B3LYP-D4/C-PCM with no outer waters predicts that aqueous-phase [PtCl2(OH)2(H2O)2] (six-coordinate octahedral, total spin 0) has a highest harmonic wavenumber of 3750 cm-1.
B3LYP-D4/C-PCM with no outer waters gives [OsO$_4$](aq) (tetrahedral shape, 2S + 1 = 1) a highest harmonic wavenumber of 1018 cm-1.
B3LYP-D4/C-PCM with no outer waters gives aqueous [Cu(H2O)6]²⁺ (octahedral, doublet) a highest harmonic wavenumber of 3841 cm-1.
B3LYP-D4/C-PCM with no outer waters predicts that WF$_6$⁻ (aq) (spin-1/2 octahedral complex) has a highest harmonic wavenumber of 668 cm-1.
B3LYP-D4/C-PCM with no outer waters predicts that aqueous [GeF5(H2O)]⁻ (octahedral, singlet) has a highest harmonic wavenumber of 3787 cm-1.
B3LYP-D4/C-PCM with no outer waters gives [Ru(C$_7$H$_6$N$_2$)(OH)(H$_2$O)$_4$]2+ (solvent: water) (octahedral, doublet, ligand bound by 1 ring N, protonated at ring N; ligand, in any protonation state: benzimidazole) a highest harmonic wavenumber of 3809 cm-1.
B3LYP-D4/C-PCM with no outer waters predicts that aqueous [Co(C10H12N2O8)(H2O)]²⁻ (capped trigonal prismatic, quartet, ligand bound by 2 amine N and 4 carboxyl O; ligand, in any protonation state: ethylenediaminetetraacetate) has a highest harmonic wavenumber of 3824 cm-1.
B3LYP-D4/C-PCM with no outer waters gives aqueous [Hf(O2)(OH)3(H2O)2]⁻ (distorted pentagonal bipyramidal, singlet, ligand bound by 2 O; ligand, in any protonation state: peroxide) a highest harmonic wavenumber of 3846 cm-1.
B3LYP-D4/C-PCM with no outer waters gives [Co(C$_4$H$_5$O$_6$)(H$_2$O)$_4$]+ in water (octahedral, quartet, ligand bound by 1 alcohol OH and 1 carboxyl O, protonated at alcohol O, carboxyl O and coordinated alcohol O; ligand, in any protonation state: L-tartrate) a highest harmonic wavenumber of 3831 cm-1.
B3LYP-D4/C-PCM with no outer waters predicts that [Co(C$_2$H$_7$NO)(OH)(H$_2$O)$_3$]+ in water (octahedral, quartet, ligand bound by 1 alcohol OH and 1 amine N, protonated at coordinated alcohol O; ligand, in any protonation state: ethanolamine) has a highest harmonic wavenumber of 3834 cm-1.
B3LYP-D4/C-PCM with no outer waters gives aqueous [Zn(H3SiO4)(H2O)5]⁺ (octahedral, singlet, ligand bound by 1 O, protonated at O ×3; ligand, in any protonation state: silicate) a highest harmonic wavenumber of 3830 cm-1.
B3LYP-D4/C-PCM with no outer waters gives aqueous [Mo(OH)2(H2O)4]⁺ (octahedral, quartet) a highest harmonic wavenumber of 3809 cm-1.
B3LYP-D4/C-PCM with no outer waters gives [CeF5(H2O)2]- in aqueous media (pentagonal dipyramidal, spin singlet) a highest harmonic wavenumber of 3847 cm-1.
B3LYP-D4/C-PCM with no outer waters gives aqueous [SnF2(OH)2]²⁻ (seesaw, singlet) a highest harmonic wavenumber of 3780 cm-1.
B3LYP-D4/C-PCM with no outer waters predicts that [Ru(C$_6$H$_4$O$_2$)(OH)(H$_2$O)$_3$](aq) (octahedral, doublet, ligand bound by 2 phenolic O; ligand, in any protonation state: catecholate) has a highest harmonic wavenumber of 3806 cm-1.
B3LYP-D4/C-PCM with no outer waters gives MnO$_4$⁻ (aq) (tetrahedral shape, 2S + 1 = 1) a highest harmonic wavenumber of 943 cm-1.
B3LYP-D4/C-PCM with no outer waters gives the aqueous [Co(C$_2$H$_8$N$_2$)(H$_2$O)$_4$]³⁺ ion (octahedral, singlet, ligand bound by 2 amine N; ligand, in any protonation state: ethylenediamine) a highest harmonic wavenumber of 3785 cm-1.
B3LYP-D4/C-PCM with no outer waters gives [ZrCl$_4$(H$_2$O)$_2$](aq) (octahedral, S = 0) a highest harmonic wavenumber of 3809 cm-1.
B3LYP-D4/C-PCM with no outer waters predicts that MoO(O$_2$)$_2$(OH)⁻ (aq) (roughly pentagonal pyramidal, singlet, ligand bound by 4 O; ligand, in any protonation state: peroxide) has a highest harmonic wavenumber of 3770 cm-1.
B3LYP-D4/C-PCM with no outer waters gives aqueous [CeCl2(H2O)6]²⁺ (square antiprismatic, singlet) a highest harmonic wavenumber of 3818 cm-1.
B3LYP-D4/C-PCM with no outer waters predicts that aqueous [Fe(C4H5NO4)(H2O)3]⁺ (octahedral, sextet, ligand bound by 1 amine N and 2 carboxyl O; ligand, in any protonation state: L-aspartate) has a highest harmonic wavenumber of 3810 cm-1.
B3LYP-D4/C-PCM with no outer waters gives [WO(OH)5]2- in aqueous media (geometry: octahedral, multiplicity: 2) a highest harmonic wavenumber of 3817 cm-1.
B3LYP-D4/C-PCM with no outer waters gives [TiO(C$_7$H$_3$NO$_4$)(H$_2$O)$_3$](aq) (pentagonal bipyramidal, singlet, ligand bound by 2 carboxyl O and 1 ring N; ligand, in any protonation state: dipicolinate) a highest harmonic wavenumber of 3838 cm-1.
B3LYP-D4/C-PCM with no outer waters gives [Cu(C$_4$H$_{13}$N$_3$)(H$_2$O)]+ in water (roughly tetrahedral, singlet, ligand bound by 3 amine N; ligand, in any protonation state: diethylenetriamine) a highest harmonic wavenumber of 3840 cm-1.